## (100) rubidium tetracyanoplatinate surface [Imma]
r2SCAN+rVV10 results
surface energy per unit area: 0.29 J m⁻²

## (110) Ni15MgSi8O32 surface [C2/m]
r2SCAN+U results
surface energy per unit area: 1.84 J m⁻²

## (02-21) Au31CuS16 surface [R-3m]
r²SCAN results
surface energy per unit area: 0.52 J m⁻²

## Au2Sb3 [R-3m], (0001) surface
r2SCAN+rVV10 results
surface energy per unit area: 0.59 J m⁻²

## (11-20) PbAgTm surface [P-62m]
r²SCAN results
surface energy per unit area: 1.01 J m⁻²

## (111) VBaKO4 surface [Pnma]
r2SCAN+rVV10 results
surface energy per unit area: 0.69 J m⁻²

## (001) GaMg2AgTe4 surface [I-42m]
r²SCAN results
surface energy per unit area: 0.44 J m⁻²

## (021) Cd11TcAs24 surface [C222]
r²SCAN results
surface energy per unit area: 0.56 J m⁻²